Compound, Space group, Functional, Remark, Energy of formation [eV/atom]
YC, No. 194, SOGGA11, -, 0.11
AlHg4Hf5, No. 123, HSE, -, -0.15
Ti2PSe2, R-3m, r2SCAN+D3(BJ), doubtful: it includes the strain energy of another functional's geometry, -1.31
Mg3Hg2Se5, No. 160, HSE, doubtful: it includes the strain energy of another functional's geometry, -0.97